DFT results

- rhombohedral F6 K1 P1 (space group R-3, No. 148): r2SCAN total magnetic moment per atom 0.00 μ_B/atom
- monoclinic Br1 Cu1 O4 Pb4 (space group C2/m, No. 12): r2SCAN+rVV10 total magnetic moment per atom 0.00 μ_B/atom
- tetragonal Ni1 Se1 Ta2 (space group P4/nmm, No. 129): r2SCAN+rVV10 total magnetic moment per atom 0.16 μ_B/atom
- hexagonal Ir1 La2 Si3 (space group P6/mmm, No. 191): PBE total magnetic moment per atom 0.00 μ_B/atom
- WSCl4 (space group P-1): PBE total magnetic moment per atom 0.00 μ_B/atom
- rhombohedral ordered K1.5Na1.5TlBr4 (space group R-3m, No. 166): r2SCAN+rVV10 total magnetic moment per atom 0.00 μ_B/atom
- orthorhombic Br4 Pd1 (space group Cmmm, No. 65): rev-vdW-DF2 total magnetic moment per atom 0.00 μ_B/atom
- tetragonal Sb1 Th2 (space group I4/mcm, No. 140): r2SCAN total magnetic moment per atom 0.00 μ_B/atom
- cubic Co3O4: r2SCAN+rVV10 total magnetic moment per atom 0.00 μ_B/atom
- cubic Ga1 Li2 Pd1 (space group F-43m, No. 216): r2SCAN total magnetic moment per atom 0.00 μ_B/atom
- orthorhombic Au1 Ba1 I1 (space group Pnma, No. 62): r2SCAN+rVV10 total magnetic moment per atom 0.00 μ_B/atom
- hexagonal Au1 Lu1 O2 (space group P63/mmc, No. 194): PBE total magnetic moment per atom 0.00 μ_B/atom
- BaIrSi (space group P213): PBE total magnetic moment per atom 0.00 μ_B/atom
- Nb2MoB2 (space group P4/mbm): r2SCAN total magnetic moment per atom 0.00 μ_B/atom
- rhombohedral Ac1 Fe1 O3 (space group R-3c, No. 167): r2SCAN+U total magnetic moment per atom 0.00 μ_B/atom
- orthorhombic Ca1 I3 K1 (space group Cmcm, No. 63): vdW-DF-cx total magnetic moment per atom 0.00 μ_B/atom
- NaCrS2 (space group Fd-3m): r2SCAN total magnetic moment per atom 0.75 μ_B/atom
- Mn6P2N (space group C2/m): PBEsol total magnetic moment per atom 0.00 μ_B/atom
- LiSnP (space group R-3m): rev-vdW-DF2 total magnetic moment per atom 0.00 μ_B/atom
- rhombohedral ordered BaTe0.8S0.2 (space group R-3m, No. 166): PBE total magnetic moment per atom 0.00 μ_B/atom
- monoclinic As2 Ba1 O6 (space group C2/c, No. 15): r2SCAN total magnetic moment per atom 0.00 μ_B/atom
- monoclinic Fe2 In1 Se2 (space group C2/m, No. 12): r2SCAN total magnetic moment per atom 0.00 μ_B/atom
- TiNb3C2 (space group Pm): r2SCAN+rVV10 total magnetic moment per atom 0.00 μ_B/atom
- monoclinic Li1 O3 Sb1 (space group C2/c, No. 15): r2SCAN total magnetic moment per atom 0.00 μ_B/atom
- hexagonal C2 Co2 Sc1 (space group P63/mmc, No. 194): r2SCAN total magnetic moment per atom 0.00 μ_B/atom
- monoclinic C3 Li2 N3 Tl1 (space group Cm, No. 8): r2SCAN total magnetic moment per atom 0.00 μ_B/atom
- tetragonal F1 H1 Yb1 (space group P4/nmm, No. 129): r2SCAN total magnetic moment per atom 0.00 μ_B/atom
- orthorhombic Li2 Pb1 S3 (space group Cmc21, No. 36): r2SCAN+rVV10 total magnetic moment per atom 0.00 μ_B/atom
- tetragonal Au1 La1 Si1 (space group I41md, No. 109): r2SCAN total magnetic moment per atom 0.00 μ_B/atom
- Na2BeSiO4 (space group I-4): r2SCANh total magnetic moment per atom 0.00 μ_B/atom
- BiCuOS (space group P4/nmm): r2SCAN total magnetic moment per atom 0.00 μ_B/atom
- KCuMoS4 (space group C2): r2SCAN total magnetic moment per atom 0.00 μ_B/atom